Calculated properties

PtPdSi in Pm, Ge substituting for Si (site 3 of 3), 1 in 12; PBEsol; density of states within about 0.4 eV of the Fermi energy: 0.219 states/eV per atom
AuPt2Mg3 in P4/mmm, neutral Mg-on-Au antisite defect, 54 atoms per supercell; r²SCAN; density of states within about 0.4 eV of the Fermi energy: 0.241 states/eV per atom
Ti6Ga2N in P4/mmm, neutral B interstitial, 36-atom cell; v2-sregTM; density of states within about 0.4 eV of the Fermi energy: 0.960 states/eV per atom
ordered Cu3In0.5Ga0.5 in P-6m2, neutral vacancy on the Cu sublattice (site 1 of 2), 24 atoms per supercell; r²SCAN; density of states within about 0.4 eV of the Fermi energy: 0.312 states/eV per atom